Q: What does PET-OMAD-S (machine-learned potential) give for Al₂SbP [R3̄m] (remark: without LO-TO splitting)?
A: The highest phonon wavenumber at q = 0 (without LO–TO splitting) is 310 cm^-1.